Simulation summary

| formula | symmetry | case | experimental value | method | remark | result |
|---|---|---|---|---|---|---|
| GaInSe2 | P-6m2 | - | - | HSE06@PBE | - | calculated band gap 1.06 eV |
| Ga3PAs2 | I-4m2 | - | - | r2SCAN | - | minimum optical phonon frequency ω_min at the Γ point (imaginary modes negative) 79.63 cm^-1; mean electronic dielectric constant ε∞ 10.72; static refractive index n(0) averaged over directions 3.275 |
| isoferroplatinum (Pt3Fe) | - | - | Pt3Fe (disordered fcc, Fm-3m): saturation moment per atom 1 μB (disordered by cold working, low temperature) | r2SCAN | not the ground state | net magnetization 1.18 μB/atom |
| SnZrCa2O6 | P4/mmm | external pressure of 8 GPa | - | r2SCAN | - | length of lattice vector a 4.022 Å; lattice parameter c 7.990 Å; crystal density 4.961 g/cm3; mean distance to the closest neighbouring atom 2.157 Å; average Ca-site bond length (12 nearest neighbors) 2.838 Å |